DFT results

r²SCAN+rVV10//rev-vdW-DF2 gives CH2CHCH2 adsorbed on Mo(110) (supercell area of 1.12 nm²) (remark: a forced packing, past saturation) a mean energy of formation per adsorbate from CH4(g) and H2(g) at 6.2 per nm² of 2.69 eV and a mean energy of formation per adsorbate from CH4(g) and H2(g) at 7.1 per nm² of 3.10 eV.
rev-vdW-DF2 predicts that a layer of C(ads) on Si-terminated C49-TiSi2(021) (axis convention a < c < b) (supercell area of 1.36 nm²) (remark: not checked against measurements; the surface itself rearranges) has a mean energy of formation per adsorbate from CH4(g) and H2(g) at 9.6 per nm² of 1.92 eV and a mean energy of formation per adsorbate from CH4(g) and H2(g) at 11.1 per nm² of 1.99 eV.
RPBE//rev-vdW-DF2 gives NH adsorbed on Ru(10-15) (supercell area of 1.35 nm²) (remark: at best metastable in rev-vdW-DF2) a mean energy of formation per adsorbate from NH3(g) and H2(g) at 15.5 per nm² of 0.75 eV.